| compound | symmetry | system | theory | remark | result |
|---|---|---|---|---|---|
| MoCl4 adsorbed on Mo(110) precovered with 10.7 NH per nm² | - | 1.12 nm² cell | optB88-vdW//rev-vdW-DF2 | the same calculation in rev-vdW-DF2 missed its lab check on clean surfaces; the layer rearranges into a higher form than its reference, and a lower one may exist; an adsorbed state may be short-lived | E$_{ads}$ (negative if bound) -2.40 eV |
| Ge–Si oxidation reaction between HO$_2$⁻ and the Ge(OH)$_2$F–SiH$_3$ molecular cluster model of SiGe in aqueous solution | - | 3 further explicit waters, etchant at 1 mol/L, multistep oxidation | PBE0-D3(BJ)/SMD//B3LYP-D4 | this method missed its lab check | Gibbs energy of the fourth transition state relative to the separated reactants (Si-O forms and 2 H transfers, 25 °C) -12.8 kJ/mol; Gibbs energy of the fourth intermediate relative to the separated reactants (with the bond broken and nothing in its place, 25 °C) -36.0 kJ/mol; Gibbs energy of the fifth transition state relative to the separated reactants (Si-O breaks and H transfer, 25 °C) -33.4 kJ/mol; Gibbs energy of the fifth intermediate relative to the separated reactants (with the bond broken and nothing in its place, 25 °C) -80.1 kJ/mol; Gibbs energy of the sixth transition state relative to the separated reactants (Ge-O forms, O-O breaks and H transfer, 25 °C) -14.3 kJ/mol; Gibbs free energy change from the separated reactants to the product complex at 25 °C -464.8 kJ mol⁻¹ |
| one Mo atom filling a single Si vacancy 0.6 Å beneath the Co/Si-terminated (100) facet of CoSi | - | - | r²SCAN+rVV10 on rescaled rev-vdW-DF2 geometries | the same calculation in rev-vdW-DF2 missed its lab check on pure metals; the slab may have a lower magnetic state; the clean slab may be magnetic | substitution energy E$_{sub}$ (Mo on the Si site, elemental solid reference states) 1.73 eV |
| gas-phase reaction WF6(NHMe2) → WF6 + HNMe2 | - | - | a collision-limit estimate on CCSD(T)//PBE0-D3(BJ) | not checked against measurements; at the collision or kT/h limit | log10 of an upper bound on the high-pressure rate constant in s⁻¹ at 300 °C 13.1 |
| solid Rh(C11H18P)(CO) (C11H18P has SMILES CCP(CC)CCc1cc[cH-]c1) | - | molecular crystal, space group Pna21, 4 formula units per primitive cell | r²SCAN+rVV10//rev-vdW-DF2 | the same calculation in rev-vdW-DF2 missed its lab check on differences between like compounds | sublimation energy at 0 K without ZPE 120.4 kJ mol⁻¹; enthalpy of sublimation at 298 K, estimated as the static sublimation energy minus 2RT 115.4 kJ mol⁻¹ |
| one Sr atom dissolved in the fluorosilicate dielectric (SiOF) with 7% F | - | charge +1, Fermi level at mid-gap, mean over cells' lowest sites | PBEsol on r²SCAN geometries | not checked against measurements; the glass is a bond-switching model | formation energy with μ_Sr = E(bulk Sr) -0.86 eV; solution energy relative to an isolated Sr atom -2.67 eV |
| zincblende aluminum arsenide | F$\bar{4}$3m | point defect Li$_\text{Al}$ | HSE06 | a further charge may be stable | highest stable charge state 0.00 e; lowest stable defect charge state -2 e |
| BPSG dielectric containing three boron and two phosphorus atoms per 14 silicon atoms (represented by Si$_{28}$B$_6$P$_4$O$_{75}$) | - | reaction B-O + H2 → B-H + H-O of one molecule with one B-O bond, at one 1.36 Å bond picked for a low product, with the attacked B bonded to 3 O, and the leaving O to 1 B and 1 Si at an angle of 149° to the bond | rev-vdW-DF2 on r²SCAN+rVV10 geometries | barely checked against measurements; the glass is a bond-switching model; probably about 0.2 eV too low, to judge by coupled cluster on molecules | TS energy (relative to the isolated molecule and bare glass) 2.04 eV; activation energy E$_a$ from the lowest-energy pre-reaction state at the bond 2.13 eV |
| zirconium-doped R3m InGaZnO$_4$ with a dopant concentration of 3.1×10²¹ cm⁻³ (25% of the zinc sites) | - | crystal with Ga and Zn in separate layers, periodic array of neutral dopants, at the undoped r2SCAN lattice, no spin-orbit coupling | LAK on r²SCAN geometries | not checked against measurements | penetration of the Fermi level into the rigid conduction band of the undoped host filled with as many electrons 2.663 eV; Fermi-level density of states N(E$_F$) for the same number of electrons in rigid host bands 5.5e+21 per eV per cm³ |
| Co(0001) (clean) vs. a-SiO$_2$ (4.1 OH nm⁻²) | - | initial uptake of bis(cyclopentadienyl)cobalt after the inhibitor (dimethylamino)trimethylsilane (100 Pa; a full layer wherever it stays), precursor at 10 Pa | transition-state theory on r²SCAN+rVV10 (no better than guessing on published processes) | this method missed its lab check on sticking probabilities; first steps on ideal surfaces, not a film's selectivity; one patch of a glass that a learned potential made; the slab has a lower form; this approach missed its lab check on selectivity; uptake on Co(0001) may be too high; uptake on SiO2 is rough | log10 of the relative uptake rate on Co(0001) versus SiO$_2$ at 150 °C 29.3; log10 of the relative uptake rate on Co(0001) versus SiO$_2$ at 250 °C 23.7 |
| gaseous CoFCl2 | - | name: dichlorofluorocobalt | binary-encounter-Bethe (BEB) theory on Hartree-Fock orbitals with an ωB97M-V threshold | not checked against measurements; Hartree-Fock's electronic state may differ from DFT's | electron-impact TICS at 100 eV 8.95 Å²; electron-impact TICS at 200 eV 7.51 Å²; electron-impact TICS at 500 eV 4.69 Å²; electron-impact TICS at 1000 eV 2.93 Å² |
| unsupported 5-cation-layer Hf$_{0.5}$Zr$_{0.5}$O$_2$ (111) slab cleaved from the monoclinic P21/c phase | - | Hf and Zr in alternate planes, with 2 × (O replaced by NH) on each face per 49 Å² cell | r²SCAN+rVV10 | not checked against measurements | ECoN in cation layer 1 from the surface (mean of both sides) 5.6; ECoN in cation layer 2 from the surface (mean of both sides) 6.7; ECoN in cation layer 3 from the surface (mean of both sides) 6.7 |